the reaction TiF4(g) + 7/2 SiHCl3(g) + 4 H2(g) → TiSi2(s) + SiHF3(g) + 1/2 SiF2(g) + 21/2 HCl(g) was studied in RPBE//rev-vdW-DF2 (remark: this method missed its lab check, putting depositions too far uphill), where its reaction energy without zero-point or thermal corrections equals 7.65 eV, its ΔG_rxn (200 °C, each gas at 1 bar) equals 5.27 eV, its ΔG_rxn (300 °C, each gas at 1 bar) equals 4.78 eV and its ΔG_rxn (400 °C, each gas at 1 bar) equals 4.29 eV.